DFT results

[MEAM (force field)] Ag8Cu (R-3), (0001) face, 13.8 Å film: surface energy σ = 0.84 J/m2
[PET-OMat-S (machine-learned potential)] CrFe2Rh (I4/mmm), (100) surface, 5.4 Å film: surface energy σ = 2.42 J/m2
[PET-OMat-S (machine-learned potential)] NbW2Mo4 (Fmmm), (100) face, 6.3 Å film: surface energy σ = 3.25 J/m2
[HSE06] Hf2CuZn6 (P-3m1), (10-10) face, 9.2 Å film (remark: doubtful: it includes the strain energy of another functional's geometry): surface energy σ = 1.41 J/m2
[HSE06] Y2SbTe (R-3m), (11-20) face, 8.6 Å film (remark: doubtful: it includes the strain energy of another functional's geometry): surface energy σ = 0.93 J/m2
[HSE06] PdAgF4 (P21/c), (001) surface, 11.2 Å film (remark: doubtful: it includes the strain energy of another functional's geometry): surface energy σ = 0.18 J/m2
[r2SCAN] Ba2InPbP (P2_1/m), (010) face, 4.7 Å film: surface energy σ = 0.49 J/m2
[r2SCAN] Cu2HgSnS4 (Pmn2_1), (010) face, 13.4 Å film: surface energy σ = 0.53 J/m2
[r2SCAN+D3(BJ)] BaTiV2O8 (P-3m1), (10-10) face, 14.3 Å film: surface energy σ = 1.35 J/m2
[LDA] GaBi2 (I4/mmm), (110) face, 13.2 Å film (remark: doubtful: it includes the strain energy of another functional's geometry): surface energy σ = 0.41 J/m2
[r2SCAN+D3(BJ)+SOC] K5AuCl4 (C2/m), (100) face, 12.9 Å film (remark: doubtful: it includes the strain energy of another functional's geometry): surface energy σ = 0.41 J/m2
[PBEsol] PdCu2Al (F-43m), (110) face, 4.2 Å film: surface energy σ = 1.61 J/m2
[HSE12] Ba2CaAg2S4 (C2/m), (010) face, 6.1 Å film (remark: doubtful: it includes the strain energy of another functional's geometry): surface energy σ = 0.89 J/m2
[PET-OMat-S (machine-learned potential)] CSi7 (C2/m), (100) face, 11.2 Å film: surface energy σ = -0.45 J/m2
[AM05] SrLaPt2As2 (P-3m1), (11-20) face, 4.3 Å film (remark: doubtful: it includes the strain energy of another functional's geometry): surface energy σ = 1.02 J/m2
[EAM (force field)] Fe2PtNi (I4/mmm), (100) face, 7.3 Å film: surface energy σ = 2.30 J/m2
[PBEsol] BaRhPdSb2 (P4/nmm), (100) face, 9.4 Å film: surface energy σ = 0.83 J/m2
[HSE12s] Fe4Pt2Pd3 (C2/m), (100) face, 16.0 Å film (remark: doubtful: it includes the strain energy of another functional's geometry): surface energy σ = 1.61 J/m2
[PBEsol] CoNi3Cu2 (Pmn2_1), (100) face, 7.4 Å film: surface energy σ = 2.46 J/m2
[HSE06] SrMgSn (Pnma), (001) surface, 8.7 Å film (remark: doubtful: it includes the strain energy of another functional's geometry): surface energy σ = 0.71 J/m2
[r2SCAN] MoNi5 (P-62m), (10-10) face, 3.8 Å film: surface energy σ = 2.77 J/m2
[HSE06] Ga5N2P2As (Imm2), (100) face, 7.3 Å film: surface energy σ = 0.78 J/m2
[HSE06] TiCu8 (I4/mmm), (100) face, 7.7 Å film (remark: doubtful: it includes the strain energy of another functional's geometry): surface energy σ = 1.47 J/m2
[BEEF-vdW] Fr2MoOCl5 (I4mm), (100) face, 14.5 Å film (remark: doubtful: it includes the strain energy of another functional's geometry): surface energy σ = 0.16 J/m2
[SevenNet-l3i5 (machine-learned potential)] Y2Sb (Pnma), (110) face, 7.6 Å film: surface energy σ = 0.72 J/m2
[HSE06] Sc3CAs (Cmcm), (100) surface, 7.1 Å film (remark: doubtful: it includes the strain energy of another functional's geometry): surface energy σ = 1.70 J/m2
[r2SCAN] Mg2PdAu6 (C2/m), (010) face, 3.9 Å film: surface energy σ = 1.20 J/m2
[rMS-RPBEl] TiTaMnIr (F-43m), (110) surface, 6.5 Å film (remark: doubtful: it includes the strain energy of another functional's geometry): surface energy σ = 2.38 J/m2
[HSE06] Ba2MgAu (R3m), (11-20) face, 4.7 Å film (remark: doubtful: it includes the strain energy of another functional's geometry): surface energy σ = 0.37 J/m2
[PET-OMat-S (machine-learned potential)] Ti4NiBi2 (I4/mcm), (100) face, 10.5 Å film: surface energy σ = 1.21 J/m2
[PBEsol] MgNi2Cu3 (R-3m), (0001) face, 18.8 Å film: surface energy σ = 1.30 J/m2
[PBEsol] TiNbPdZn (P4mm), (110) face, 7.9 Å film: surface energy σ = 1.95 J/m2